compound  system  method  remark  minimum energy thermochemically required for the reaction at 0 K [eV]
the gas-phase dissociative electron attachment e⁻ + Nb(NtBu)Cl3 → NbCl3 + NtBu⁻  -  PBE0-D3(BJ)//ωB97X-D3(BJ)  not checked against measurements; the double hybrid and the other functionals disagree  5.29
dissociative ionization of gas-phase SiHFBrI by electron impact to give SiHFI⁺ + Br + 2e⁻  -  B2GP-PLYP-D3(BJ)//ωB97X-D3(BJ)  not checked against measurements  11.62
gas-phase dissociative ionization e⁻ + As(vinyl)2 → As(vinyl)⁺ + C2H3 + 2 e⁻  -  PBE0-D3(BJ)//ωB97X-D3(BJ)  not checked against measurements  11.37
F⁻ production by DEA to gas-phase ZrOF with ZrO as the neutral fragment  -  B2GP-PLYP-D3(BJ)//ωB97X-D3(BJ)  not checked against measurements; a ground state's spin is unsure  2.95
reaction ZnBrI(g) + e⁻ → ZnBr⁻(g) + I(g)  -  CCSD(T)//ωB97X-D3(BJ)  not checked against measurements  1.03
gas-phase dissociative electron attachment e⁻ + GaHMeCl → GaHMe + Cl⁻  -  PBE0-D3(BJ)//ωB97X-D3(BJ)  not checked against measurements  1.07
gas-phase DEA channel SnCl₂(py) + e⁻ → Cl⁻ + SnCl(py)  py: pyridine  B2GP-PLYP-D3(BJ)//ωB97X-D3(BJ)  not checked against measurements  0.57
the gas-phase dissociative electron attachment e⁻ + C2H5I → CH2I⁻ + CH3  parent molecule: iodoethane  r2SCAN-D4//ωB97X-D3(BJ)  not checked against measurements  2.50
electron-induced loss of a singly charged bromine cation from gas-phase AlBr₃ leaving neutral AlBr₂ and 2 free electrons  -  B2GP-PLYP-D3(BJ)//ωB97X-D3(BJ)  not checked against measurements  15.81
gas-phase dissociative ionization e⁻ + Ti(MeCp)I3 → Ti(MeCp)I2 + I⁺ + 2 e⁻  -  ωB97M-V//ωB97X-D3(BJ)  not checked against measurements; far from the other functionals; includes a large, rough spin-orbit shift  12.24
the gas-phase ion-pair formation e⁻ + SiFClI2 → SiClI2⁺ + F⁻ + e⁻  -  PBE0-D3(BJ)//ωB97X-D3(BJ)  not checked against measurements  10.27
Br⁻ production by DEA to gas-phase WO₂Br₂ with WO₂Br as the neutral fragment  -  CCSD(T)//ωB97X-D3(BJ)  not checked against measurements; some of this molecule's thresholds have a large triples correction  0.67
gas-phase dissociative electron attachment e⁻ + Ni(OMe)2 → Ni(OMe)⁻ + OCH3  -  CCSD(T)//ωB97X-D3(BJ)  not checked against measurements; a ground state's spin is unsure; an electronic state is unsure  2.77
gas-phase dissociative electron attachment e⁻ + TaCl4(NHtBu) → TaCl4 + NHtBu⁻  -  r2SCAN-D4//ωB97X-D3(BJ)  not checked against measurements  2.73
gas-phase dissociative electron attachment e⁻ + Hf(OEt) → Hf + OEt⁻  -  B2GP-PLYP-D3(BJ)//ωB97X-D3(BJ)  not checked against measurements; an atom's spin-orbit lowering may be too small  3.70
gas-phase dissociative ionization e⁻ + BMe → B⁺ + CH3 + 2 e⁻  -  B2GP-PLYP-D3(BJ)//ωB97X-D3(BJ)  not checked against measurements  12.30
dissociative ionization of gas-phase AgCl(C₂H₄) by electron impact to give Ag(C₂H₄)⁺ + Cl + 2e⁻  -  CCSD(T)//ωB97X-D3(BJ)  not checked against measurements  10.28
the gas-phase dissociative electron attachment e⁻ + InMe(dmp) → In(dmp) + CH3⁻  dmp: 3-dimethylaminopropyl  r2SCAN-D4//ωB97X-D3(BJ)  not checked against measurements  1.34
the gas-phase ion-pair formation e⁻ + AlH2(hmds) → AlH2⁺ + hmds⁻ + e⁻  hmds: bis(trimethylsilyl)amido  B2GP-PLYP-D3(BJ)//ωB97X-D3(BJ)  not checked against measurements  9.29
gas-phase dissociative electron attachment e⁻ + GaEt → Ga + C2H5⁻  -  PBE0-D3(BJ)//ωB97X-D3(BJ)  not checked against measurements  2.71
gas-phase ion-pair formation e⁻ + MoCp(NH2) → Mo(NH2)⁺ + Cp⁻ + e⁻  -  PBE0-D3(BJ)//ωB97X-D3(BJ)  not checked against measurements  8.78
gas-phase dissociative electron attachment e⁻ + Zr(NH2)2(NMe2)2 → Zr(NH2)2(NMe2) + NMe2⁻  -  ωB97M-V//ωB97X-D3(BJ)  not checked against measurements  3.26
gas-phase ion-pair formation e⁻ + MoCl3(OtBu) → MoCl3⁻ + OtBu⁺ (rearranged) + e⁻  -  r2SCAN-D4//ωB97X-D3(BJ)  not checked against measurements  7.18
reaction TaH₅(g) + e⁻ → TaH₄⁻(g) + H(g)  -  B2GP-PLYP-D3(BJ)//ωB97X-D3(BJ)  not checked against measurements  1.43